Computed values

H abstraction from CH$_{3}$CH(CH$_{3}$)OH* to give CH$_{3}$CH(CH$_{2}$)OH* and H* on Mo(110) bearing 1.7 PhEt per nm², 1.75 nm² cell, PhEt: ethylbenzene by harmonic transition-state theory on r²SCAN+rVV10//rev-vdW-DF2 (remark: the same calculation in rev-vdW-DF2 missed its lab check on clean surfaces' barriers; the search may have missed a lower arrangement of the layer; any barrier to entering the layer is left out; may be too fast, as any rise to the separated fragments isn't counted) -> decadic logarithm of the reactive sticking coefficient at 300 °C in the absence of blocking by the layer -2.0
decomposition of H$_{2}$O$_{2}$* to OOH* + H* over Rh(111) in the presence of coadsorbed cyclopentadienyl (Cp) at 1.9 nm⁻², cell cross-section 1.57 nm^2 by harmonic transition-state theory on optB88-vdW//rev-vdW-DF2 (remark: the same calculation in rev-vdW-DF2 missed its lab check on clean surfaces' barriers; any barrier to entering the layer is left out; may be too fast, as any rise to the separated fragments isn't counted; a reactant or product has no intact minimum; further bonds break past the saddle) -> decadic logarithm of the reactive sticking coefficient at 300 °C in the absence of blocking by the layer -0.2